{"formula": "monoclinic HfO2(010) between TiN(001) electrodes with 3.7 more O per nm²", "case": "Ti atom (bonded to 1 C at 1.88 Å and 5 N at 2.10 to 2.44 Å; bonded to the added C; 0.3 Å outside the electrode's outer plane) at C on O's site (2.2 Å into the monoclinic HfO2(010) from the electrode's outer plane) in a stack", "xc": "PBEsol ΔSCF on r2SCAN geometries", "remark": "atoms' shifts narrowly missed their lab check; one small model of the interface", "Ti 2p3/2 CEBE (zero at E_F, scale calibrated to one measured line) [eV]": 455.60, "Ti 2p XPS chemical shift from the mean line of the electrode interior in the defect-free stack [eV]": 0.17, "initial-state component of the Ti 2p binding-energy shift, referenced to the average peak position inside the electrode in the defect-free structure [eV]": -0.37, "core-hole relaxation part of the Ti 2p chemical shift with respect to the average line inside the electrode in the pristine structure [eV]": 0.54}
{"formula": "clean TiN(100) slab", "case": "surface Ti atom (bonded to 4 N, and to N of the adsorbate; 0.2 Å below the adsorbate-free surface's top heavy atom; one of 2 alike) beside adsorbed atomic N, surface concentration Γ = 0.86 nm⁻²", "xc": "RPBE ΔSCF on r2SCAN+rVV10 geometries", "remark": "its lab check passed, but had no case like this; its calibration, in a metal, may not carry over; a bond of the surface opens", "titanium 2p3/2 electron binding energy below the Fermi level after calibration against a single experimental peak [eV]": 454.65}
{"formula": "clean (001) face of TiSi2 in the C54 structure", "case": "surface Ti atom (bonded to 8 Si, and to Br of the adsorbate; level with the adsorbate-free surface's top heavy atom) beside intact adsorbed HBr, surface concentration Γ = 0.64 nm⁻²", "xc": "PBEsol ΔSCF on r2SCAN+rVV10 geometries", "remark": "its lab check passed, but had no case like this; the thin slab distorts; the surface is metastable, as it has a lower form; its calibration, in a metal, may not carry over; at best metastable, as a reacted form is lower", "titanium 2p3/2 electron binding energy below the Fermi level after calibration against a single experimental peak [eV]": 453.84}
{"formula": "hydroxylated anatase TiO2 (001) facet with 4.7 singly coordinated OH groups per nm²", "case": "surface Ti atom (bonded to 5 O, and to O of the adsorbate; 1.5 Å below the adsorbate-free surface's top heavy atom) beside the adsorbed product of the step O-H* + MoO2Cl2 → O-MoO2Cl* + HCl, surface concentration Γ = 0.78 nm⁻²", "xc": "r2SCAN ΔSCF on r2SCAN+rVV10 geometries", "remark": "its lab check passed, but had no case like this; the real surface's full reconstruction is left out; its calibration, in a metal, may not carry over; the product may have lower forms; less sure for a transition metal in a compound", "Ti 2p3/2 XPS peak position on a binding-energy scale zeroed at the adsorbate-free surface's vacuum level and calibrated with one measured line [eV]": 463.36}